* Zn4S3Te in No. 156: PBEsol compression modulus 68 GPa
* CuAg2Co in No. 160, -2% [0001] uniaxial strain: PBE electronic density of states near the Fermi level (within about 0.2 eV) 0.723 states/eV per atom, ⟨vF⟩ 4.074 10⁵ m/s, spin polarization ratio near the Fermi energy -58.89 %, largest local magnetic moment (spin contribution) 1.742 Bohr magnetons, strain energy 2.931 meV/atom, uniaxial stress (tension positive) -3.112 GPa
* VW2CN2 in P3m1: PET-OMat-S (machine-learned potential) min. optical phonon freq. at Γ (imag. as negative) 104.8 1/cm
* Ga4In2PAs5 in No. 6: PBE volume 25 Å3/atom
* TaTiN2 in Imm2, +3% biaxial strain in the (010) plane, other dimensions held: PET-OMat-S (machine-learned potential) strain energy 38.97 meV/atom, mean in-plane stress σ∥ (positive = tensile) 18.82 GPa
* Al2Th3 in No. 127, -1.5% (001) biaxial strain: PBEsol electronic density of states near the Fermi level (within about 0.2 eV) 1.166 states/eV per atom, strain energy 4.753 meV/atom, mean in-plane stress σ∥ (positive = tensile) -1.757 GPa
* AlPO4 in No. 62: PBEsol formation enthalpy -2.7 eV per atom [measured: AlPO4 (phase not stated): formation enthalpy -1733.8 kJ/mol (single crystal, 298 K)]
* TiSSe, sheet, +1.2% uniaxial strain in its plane, at right angles to a shortest lattice vector: r2SCAN WF 5.6 eV
* SnMg2GeO6 in No. 146, at 2 GPa: PBEsol min. optical phonon freq. at Γ (imag. as negative) 171.1 1/cm
* Al5Ta in No. 167, +1.5% [0001] uniaxial strain: LDA electronic density of states near the Fermi level (within about 0.4 eV) 0.289 states/eV per atom, uniaxial stress (tension positive) 3.541 GPa
* GeBi2Se2Te2, sheet: PET-OMat-S (machine-learned potential) (remark: without LO-TO splitting) top zone-centre optical mode 164 1/cm
* ZrMoO5 in I4mm, at 8 GPa: PBEsol cell parameter a 5.242 angstrom, c-axis lattice parameter 9.121 angstrom, density ρ 3.540 g/cm³, average nearest-neighbor distance 1.821 angstrom, minimum first-shell coordination distance d_min of O 1.759 angstrom, maximum distance from O to its first-shell neighbors 1.984 angstrom